Calculated properties

rev-vdW-DF2 run on α-cristobalite SiO2(101) with a single-silanol density of 4.9 nm⁻², band of the Si-O stretch of OH bonded to Si (mixed with the motion of the slab's own bonds; one mode per cell) at the reacting site after the step O-HfCl3* + H2S → O-HfCl2(SH)* + HCl (earlier: HfCl4 binds at O-H and loses Cl as HCl), cell area 1.6 nm² (remark: the product may have lower forms) finished: mean length of the stretching bonds = 1.628 Å